DFT results

formula	case	functional	remark	initial-state (IS) core-level shift ΔE_IS of N 1s, with the mean binding energy inside the defect-free GaN taken as zero [eV]	contribution of final-state effects to the nitrogen 1s XPS peak shift from the mean position inside the GaN without the defect [eV]
polar-oriented GaN with Si3N4 overlayers	N atom (bonded to 3 Si at 1.70 to 1.78 Å; 1.8 Å from the defect's centre; 3.7 Å into the amorphous Si3N4 from the interface at the N face (000-1) of GaN) at a Si dangling bond (backed by three N) (charge 0; spin moment 1 μB; 5.1 Å into the amorphous Si3N4 from the interface at the N face (000-1) of GaN) in a stack	PBEsol ΔSCF on HSE06 geometries	atoms' shifts narrowly missed their lab check; one small model of the interface; includes this model's interface dipole	-0.78	0.70